According to r2SCAN+rVV10, HBr-covered rutile GeO2(110) (0.9 HBr/nm², initially bare) (1.07 nm² cell) (remark: from a provisional projection; sensitive to the slab's thickness) has an average Br–Ge ICOHP of added Br bonded to 1 Ge of -5.09 eV and a mean BO(Br–Ge) by ICOBI, added Br bonded to 1 Ge of 0.72.